- Pr3Ni in No. 62: r²SCAN ⟨V_Bader⟩(Pr) 30.4 Å³, ⟨V_Bader⟩(Ni) 27.2 Å³
- Ag5Ge2O6 in No. 162: r²SCAN interband contribution to ε_2 at 0.5 eV 0.64, interband contribution to ε_2 at 0.75 eV 6.0, interband contribution to ε_2 at 1 eV 4.9, interband contribution to ε_2 at 1.25 eV 4.6, interband contribution to ε_2 at 1.5 eV 4.5, interband contribution to ε_2 at 2 eV 3.8
- Ba6Te3SeI2 in C2/m: r2SCAN+rVV10 Se-site V_zz -1.68 ×10²¹ V/m², asymmetry parameter of the electric field gradient at Se 0.23, I-site V_zz -3.46 ×10²¹ V/m², asymmetry parameter of the electric field gradient at I 0.01, I quadrupolar coupling constant C_Q (absolute value) 57.5 MHz, highest nuclear quadrupole resonance frequency of iodine 17.3 MHz
- Bi2CoPdO6 in P21/c: HSE06 calculated energy band gap 1.85 eV
- V4RuRh4 in No. 139: r²SCAN resistivity × MFP, worst axis 16.6 ×10⁻¹⁶ Ω m²
- RbNa2BN2 in No. 139: r2SCAN + spin-orbit coupling spin-orbit-induced spin splitting in the valence band 0.00 meV, spin-splitting parameter α of the valence band 0.00 eV Å, energy separation of the spin-split conduction bands 0.00 meV, conduction-band spin-splitting constant α 0.00 eV Å
- LiYb2F7 in Cmm2: r²SCAN density of states effective mass for electrons 21 m_0, effective conduction band density of states (300 K) 2.4e+21 cm^-3, energy separation to the next conduction band of the same spin 0.02 eV, hole effective mass m_p* 17 m_0, density of states effective mass of holes 13 m_0, 300 K effective density of valence-band states N_V 1.2e+21 cm^-3
- Co8MnS8 in No. 225: r²SCAN Mn quadrupolar coupling constant C_Q (absolute value) 1.34 MHz, highest nuclear quadrupole resonance frequency of manganese 0.403 MHz
- PbErCuSe3 in No. 62: r²SCAN minimum Cu–Se interatomic distance 2.42 Å, minimum Er–Se interatomic distance 2.81 Å, minimum Pb–Se interatomic distance 3.14 Å
- Cu3O2(AsF6) in No. 12: r2SCAN+U+rVV10 As-site V_zz 3.19 ×10²¹ V/m², asymmetry parameter of the electric field gradient at As 0.16, As quadrupolar coupling constant C_Q (absolute value) 24.0 MHz, highest nuclear quadrupole resonance frequency of arsenic 12.1 MHz, O-site V_zz -7.12 ×10²¹ V/m², asymmetry parameter of the electric field gradient at O 0.25
- TaC10N2H10Cl4 in No. 12: r2SCAN+rVV10 CBM effective mass 12.00 m_0
- NaLiSr2Br6 in No. 146: r2SCAN+rVV10 E_form -2.12 eV per atom
- YMgPt2Ga4 in Amm2: r²SCAN abs. cross section per particle volume (small sphere in water, 400–700 nm) 17 μm²/μm³, abs. cross section per particle volume (small sphere in water, 700–1350 nm) 5.4 μm²/μm³
- TaZnGa2 in No. 119: r²SCAN Fermi-level density of states 0.26 per eV per atom
- AgAu6Sb in No. 69: HSE06 calculated energy band gap 0.00 eV
- Ca4Ti3O10 in No. 61: r²SCAN ⟨V_Bader⟩(Ca) 11.6 Å³, ⟨V_Bader⟩(Ti) 6.7 Å³, ⟨V_Bader⟩(O) 13.2 Å³
- Y6Ag5Bi in No. 71: r²SCAN Bi-site V_zz -7.84 ×10²¹ V/m², asymmetry parameter of the electric field gradient at Bi 0.25, Bi quadrupolar coupling constant C_Q (absolute value) 80.0 MHz, highest nuclear quadrupole resonance frequency of bismuth 13.3 MHz
- LaRhS3 in Pnma: r2SCAN shifted to the HSE06 gap refractive index along the a axis at 589 nm 4.08, refractive index n_b at 589 nm 4.64, index of refraction along c at a wavelength of 589 nm 3.87
- TlDyIn2Cl6 in R3: r2SCAN+rVV10 minimum Dy–Cl interatomic distance 2.61 Å, minimum In–Cl interatomic distance 2.99 Å, minimum Tl–Cl interatomic distance 3.07 Å
- NaPaOS2 in No. 63: r²SCAN CBM effective mass 6.40 m_0
- Ta6MnSn2 in No. 189: r²SCAN V/N 18.0 Å³ per atom
- K4Ba3PaO8 in No. 12: HSE06 maximum absolute local magnetic moment on O (atomic-sphere integration) 0.47 μB
- C10H13ClO2 in No. 4: r2SCAN+rVV10 average C Bader charge 0.20 e, average H Bader charge 0.04 e, average O Bader charge -1.16 e, average Cl Bader charge -0.25 e
- Rb2GdYSe4 in No. 164, Gd-155 Mossbauer data: r2SCAN+rVV10 Gd isomer shift relative to the SmPd3 source 0.52 mm/s, Gd quadrupole interaction eQV_zz 1.18 mm/s, Gd-site V_zz 2.67 ×10²¹ V/m², asymmetry parameter of the electric field gradient at Gd 0.02
- Sn(NH3)2F4 in No. 14: r2SCAN+rVV10 first-order pressure coefficient of the electronic gap 13.8 meV/GPa, calculated volume deformation potential of the band gap a_V -0.31 eV, calculated volume deformation potential of the minimum direct band gap -0.31 eV, inverse volume compressibility 22.2 GPa
- La3Sc4Ga4 in Immm: r²SCAN bare plasma frequency ω_pl 1.75 eV, root mean square (RMS) electron velocity on the Fermi surface 2.21 ×10⁵ m/s, ρ·λ 37.6 ×10⁻¹⁶ Ω m², plasma frequency along the direction where it is lowest 1.40 eV, highest plasma frequency ω_p in any direction 2.11 eV, product of resistivity and electron mean free path along the most favourable axis 26.6 ×10⁻¹⁶ Ω m²
- Tc2Al in No. 139: r²SCAN L* (CIELAB colour) 79, CIELAB a* 4, yellowness (b*) -8, C* 9
- YPdF6 in No. 2: r²SCAN Y 4d electron count per atom (filled states) 0.9, barycentre of the filled part of the Y 4d band referenced to the valence band edge E_v -4.21 eV, Pd 4d electron count per atom (filled states) 7.9, barycentre of the filled part of the Pd 4d band referenced to the valence band edge E_v -3.04 eV, F 2p electron count per atom (filled states) 5.6, barycentre of the filled part of the F 2p band referenced to the valence band edge E_v -3.78 eV
- MnAuAsO in P4/nmm: r²SCAN calculated energy band gap 0.00 eV
- FrK2Ag3Bi2 in No. 166: r2SCAN+rVV10 average Fr Bader charge 0.67 e, average K Bader charge 0.76 e, average Ag Bader charge -0.24 e, average Bi Bader charge -0.74 e
- Ba2CuCr2F14 in No. 15: r2SCAN+U shifted to the HSE06 gap long-wavelength index of refraction 1.82, electronic part of the relative permittivity (ε_el) 3.30, index of refraction at 589 nm 4.20, optical anisotropy Δn in the long-wavelength limit 0.288, Δn at 589 nm 3.323, photon energy at which the direct absorption coefficient reaches 1 μm⁻¹ 2.12 eV
- HgZnSe2 in No. 115: r2SCAN+rVV10 first-order pressure coefficient of the electronic gap 38.9 meV/GPa, calculated volume deformation potential of the band gap a_V -2.34 eV, calculated volume deformation potential of the minimum direct band gap -2.34 eV, inverse volume compressibility 60.2 GPa